Calculated properties

| Formula | Space group | System | Method | Remark | Formation energy [eV] |
|---|---|---|---|---|---|
| Li₂AgBiCl₆ (lithium silver bismuth chloride) | R3 | neutral chlorine vacancy (site 1 of 2), 30-atom cell, from the pure elements | r2SCAN+D3(BJ) | doubtful: it includes the strain energy of another functional's geometry | 3.18 |
| GaAl₇P₄As₄ | P1 | neutral arsenic-on-phosphorus antisite defect (site 3 of 4), 32-atom cell, from the pure elements | DFT-HSE06 | doubtful: it includes the strain energy of another functional's geometry | 0.22 |
| Ta-Au compound TaAu₄ | C2/m | neutral gold-on-tantalum antisite defect, 30-atom cell, Au-rich | DFT-HSE06 | doubtful: it includes the strain energy of another functional's geometry | -0.50 |
| Ga₂Al₅As₇ (gallium aluminum arsenide) | Imm2 | neutral aluminum self-interstitial, 28-atom cell, from the pure elements | LAK | doubtful: it includes the strain energy of another functional's geometry | 4.26 |
| ScHf₄N₅ (scandium hafnium nitride) | R3̄m | neutral hafnium vacancy (site 1 of 2), 30-atom cell, from the pure elements | r2SCAN+D3(BJ)-ATM+SOC | doubtful: it includes the strain energy of another functional's geometry | 1.93 |
| Ca-Mg-La-Ag compound CaMgLaAg | P4mm | neutral lanthanum vacancy, 32-atom cell, from the pure elements | DFT-PBEsol | - | 1.36 |
| Al5PAs2Sb2 | R3m | neutral Al vacancy (site 4 of 5), 70-atom cell, from the pure elements | DFT-PBEsol | doubtful | 3.32 |
| Ti-Ta-Sn compound Ti₂TaSn | P4/mmm | neutral tantalum-on-titanium antisite defect, 32-atom cell, from the pure elements | LAK | doubtful: it includes the strain energy of another functional's geometry | 0.35 |
| cadmium monoxide | P6₃mc | neutral oxygen vacancy (site 1 of 2), 32-atom cell, O-rich | DFT (LDA) | doubtful: it includes the strain energy of another functional's geometry | 2.81 |
| Ba-Mn-Al compound BaMnAl₃ | Pm3̄m | neutral aluminum vacancy, 40-atom cell, from the pure elements | DFT-HSE06 | doubtful: it includes the strain energy of another functional's geometry | -0.95 |
| Rh-Pt compound Rh₄Pt | I4/m | neutral rhodium vacancy, 30-atom cell, Pt-rich | DFT-HSE06 | doubtful: it includes the strain energy of another functional's geometry | 1.63 |
| cadmium iron oxide | I4₁/amd | neutral cadmium vacancy, 28-atom cell, from the pure elements | BLYP | doubtful: it includes the strain energy of another functional's geometry | 2.12 |